Computed values

Within LDA, Fe$_2$Si [P$\bar{3}$m1] is found to have a density of states within about 0.4 eV of the Fermi level of 0.839 states/eV per atom, a spin polarisation near the Fermi level of 3.55 % and a largest spin moment on one atom of 2.424 μB.

Ca4GeTe3Se2 [P1] was studied in HSE06, where its calculated band gap equals 2.50 eV.

Within r²SCAN, the Ti$_4$VN$_4$ (001) surface [I4/m] (4.2 Å film) is found to have a surface energy of 1.71 J/m².

Within PET-OMAD-S+D3(BJ) (machine-learned potential), Al$_6$PAs$_5$ [R3] is found to have a bulk modulus of 73 GPa.

Within r2SCAN+SOC, the Sc$_2$W$_2$C$_3$ (001) surface [C2/m] (10.3 Å film) is found to have a calculated band gap of 0.00 eV.

the USbSe (100) surface [P4/nmm] (10.2 Å film) was studied in PBEsol, where its mean distance to the nearest neighbour equals 2.868 Å, its distance between the film's outermost nuclei equals 8.686 Å and its shortest distance between two atoms equals 2.753 Å.

Within LDA, LiZrAu$_4$ [F$\bar{4}$3m] (remark: doubtful: it includes the strain energy of another functional's geometry) is found to have a formation energy of -0.24 eV per atom.

Hf$_4$In$_2$BN [P$\bar{3}$m1] was studied in r²SCAN, where its formation energy equals -0.82 eV per atom.

the MgLa$_2$SnO$_6$ (11$\bar{2}$0) surface [R$\bar{3}$] (11.4 Å film) was studied in HSE12, where its calculated band gap equals 4.77 eV.

Within r²SCAN, Au$_5$AgZn$_4$ [P4/mmm] is found to have a density of states within about 0.2 eV of the Fermi level of 0.240 states/eV per atom.

Within MACE-MPA-0 (machine-learned potential), V$_{Au}^{0}$ (next to 6 Au, 2 La and 4 Zn) in LaAu$_7$Zn$_5$ [C2] (26-atom cell, from the pure elements) (remark: doubtful) is found to have a formation energy of 0.76 eV.

the KAuI$_4$ (001) surface [P2$_1$/c] (20.3 Å film) was studied in HSE06, where its surface energy equals 0.08 J/m².